Formula  Symmetry  Functional  Result
Ba₂CuUO₆  I4/mmm  r2SCAN meta-GGA  energy separation to the next valence band of the same spin 0.02 eV
CsTlOsCl₆  C2  r²SCAN+rVV10  energy separation to the next valence band of the same spin 0.41 eV
Mg₃VO₄  P2/c  r²SCAN+U  energy separation to the next valence band of the same spin 0.00 eV
Mg₂CoBr₆  P-31m  r²SCAN+U+rVV10  energy separation to the next valence band of the same spin 0.00 eV
Bi₃CmS₆  P2₁/m  r²SCAN+rVV10  energy separation to the next valence band of the same spin 0.07 eV
Ca₂MnO₃Cl  P4/nmm  r²SCAN+U+rVV10  energy separation to the next valence band of the same spin 0.00 eV
C20H28CuNa2O26  C2/m  r²SCAN+rVV10  energy separation to the next valence band of the same spin 1.13 eV; absolute energy difference between the majority- and minority-spin VBMs 0.70 eV
Cs2TcBrCl5  I4mm  r²SCAN+rVV10  energy separation to the next valence band of the same spin 0.00 eV
PuOCl  R-3m  r²SCAN+rVV10  energy separation to the next valence band of the same spin 0.00 eV
CsPuTeO₆  Imma  r2SCAN meta-GGA  energy separation to the next valence band of the same spin 0.04 eV
Cs₃MnCl₆  I4/mmm  r²SCAN+U+rVV10  energy separation to the next valence band of the same spin 0.32 eV
RePCl9  P-1  r²SCAN+rVV10  energy separation to the next valence band of the same spin 0.01 eV
Mg₁₄FeCrO₁₆  Pmmm  r²SCAN+U  energy separation to the next valence band of the same spin 1.57 eV
PbMgMnCl6  P-31c  r²SCAN+U+rVV10  energy separation to the next valence band of the same spin 0.23 eV
BaFe(PO4)F2  P21/c  r²SCAN+U  energy separation to the next valence band of the same spin 0.00 eV
RbSrUCl₆  P-31c  r²SCAN+U  energy separation to the next valence band of the same spin 0.00 eV
Hg2MnTe3  P3m1  r²SCAN+rVV10  energy separation to the next valence band of the same spin 0.00 eV
LaMgFeSnO₆  Pc  r²SCAN+U  energy separation to the next valence band of the same spin 0.00 eV
CuMnTaO6  P42nm  r²SCAN+U  energy separation to the next valence band of the same spin 0.32 eV
K4Pu3SbS8  R-3m  r²SCAN+rVV10  energy separation to the next valence band of the same spin 0.00 eV; absolute energy difference between the majority- and minority-spin VBMs 0.98 eV
InVI2F  P4/mmm  r²SCAN+U+rVV10  energy separation to the next valence band of the same spin 0.18 eV
Bi2CoFeO6  P4mm  r²SCAN+U  energy separation to the next valence band of the same spin 0.00 eV
Cs₅OsO₆  C2/m  r2SCAN meta-GGA  energy separation to the next valence band of the same spin 1.60 eV
Na₄CoAuO₅  Cmcm  r²SCAN+U  energy separation to the next valence band of the same spin 0.00 eV